Simulation summary

## Zn2Pd3Sr3 (space group Cmcm, #63)
r2SCAN results
formation energy per atom: -0.57 eV/atom

## C10H13ClN4O (space group Cc)
r2SCAN+rVV10 results
formation energy per atom: -0.17 eV/atom

## CuDy2B8O16 (space group P2_1/c, #14)
r2SCAN+U results
formation energy per atom: -2.84 eV/atom

## Cu2LiF4 (space group P2_1/m, #11)
r2SCAN results
formation energy per atom: -1.99 eV/atom

## Ag6SrBa5 (space group Cmmm, #65)
r2SCAN results
formation energy per atom: -0.23 eV/atom

## Au4Pd4Hf (space group I4/mmm, #139)
r2SCAN results
formation energy per atom: -0.46 eV/atom

## Cs5OCl2F (space group Cmc2_1, #36)
r2SCAN+rVV10 results
formation energy per atom: -2.06 eV/atom

## TcLiCsI6 (space group P312, #149)
r2SCAN+rVV10 results
formation energy per atom: -0.78 eV/atom

## PaHgKCl6 (space group P-31c, #163)
r2SCAN+rVV10 results
formation energy per atom: -1.91 eV/atom

## Nb3Rh2Au (space group P4/mmm)
r2SCAN results
formation energy per atom: -0.35 eV/atom

## K2SbBr5 (space group C2, #5)
r2SCAN+rVV10 results
formation energy per atom: -1.28 eV/atom

## CsCl-type InRh
r2SCAN results
formation energy per atom: -0.52 eV/atom

## Sn2Co3CuS8 (space group Imm2, #44)
r2SCAN results
formation energy per atom: -0.47 eV/atom

## Np2Rb3S7 (space group Cmmm, #65)
r2SCAN+rVV10 results
formation energy per atom: -1.42 eV/atom

## C11H10Cl2CuIN2S2 (space group P-1, #2)
r2SCAN+rVV10 results
formation energy per atom: -0.05 eV/atom

## Cu2GeTe4 (space group I-42m, #121)
r2SCAN+rVV10 results
formation energy per atom: -0.04 eV/atom

## MnNiLa2O6 (space group C2/m, #12)
r2SCAN+U results
formation energy per atom: -2.84 eV/atom

## Bi3Ba2 (space group P4/mbm, #127)
r2SCAN+rVV10 results
formation energy per atom: -0.90 eV/atom

## PdCo9V2 (space group P4/mmm, #123)
r2SCAN results
formation energy per atom: 0.03 eV/atom

## RuNb4Ta5 (space group P4/mmm, #123)
r2SCAN results
formation energy per atom: -0.11 eV/atom

## OsCs3N3 (space group P6_3/m, #176)
r2SCAN+rVV10 results
formation energy per atom: -0.30 eV/atom

## CrCaO3 (space group P-1, #2)
r2SCAN+U results
formation energy per atom: -2.63 eV/atom

## GaZn2PdBa (space group P4/mmm, #123)
r2SCAN results
formation energy per atom: -0.39 eV/atom

## MgSc2Zr3N6 (space group C2/m)
r2SCAN results
formation energy per atom: -1.93 eV/atom

## CsTlThBr6 (space group P-31c)
r2SCAN+rVV10 results
formation energy per atom: -1.74 eV/atom

## Mn2Y3Sb3O14 (space group R-3m, #166)
r2SCAN+U results
formation energy per atom: -2.62 eV/atom

## HgRb4S3 (space group Cc, #9)
r2SCAN+rVV10 results
formation energy per atom: -1.06 eV/atom

## PuBiCeO2 (space group I4mm, #107)
r2SCAN results
formation energy per atom: -2.74 eV/atom

## CoMg2 (space group I4/mcm, #140)
r2SCAN results
formation energy per atom: 0.10 eV/atom

## AlTaO4 (space group Cmmm)
r2SCAN results
formation energy per atom: -3.15 eV/atom

## ZnMn2 (space group Cmcm, #63)
r2SCAN results
formation energy per atom: -0.07 eV/atom

## Yb4OCl6 (space group P6_3mc, #186)
r2SCAN results
formation energy per atom: -2.73 eV/atom